DFT results

Sc₃Al₄ (space group Immm) by r²SCAN => C44 69.9 GPa, C55 48.8 GPa, C66 88.7 GPa
ZrRhCuSi₂ (space group I4̄m2) by r²SCAN => C11 241 GPa, C12 131 GPa, C13 146 GPa, C33 294 GPa, C44 86.3 GPa, C66 110 GPa
MgAs₂Se₄ (space group C2/m) by r²SCAN => C11 29.6 GPa, C12 20.6 GPa, C13 16.0 GPa, C22 92.7 GPa, C23 28.0 GPa, C33 63.2 GPa
CsSnSe₃ (space group P1̄) by r²SCAN+rVV10 => C45 3.3 GPa, C46 -0.5 GPa, C56 1.2 GPa
scheelite-type NaLaMo₂O₈ (space group I4̄) by r²SCAN => C11 124 GPa, C12 59.4 GPa, C13 42.6 GPa, C33 109 GPa, C44 27.1 GPa, C66 41.8 GPa
Y₂CSe (space group P6₃/mmc) by r²SCAN => C11 197 GPa, C12 58.7 GPa, C13 51.1 GPa, C33 217 GPa, C44 72.1 GPa
Sr₈AuGa₂ (space group C2/m) by r²SCAN => C11 27.1 GPa, C12 14.2 GPa, C13 13.4 GPa, C22 39.1 GPa, C23 14.3 GPa, C33 35.8 GPa
LiO2 (space group P21/c) by r²SCAN => C11 93.1 GPa, C12 32.9 GPa, C13 31.6 GPa, C22 117 GPa, C23 13.7 GPa, C33 30.9 GPa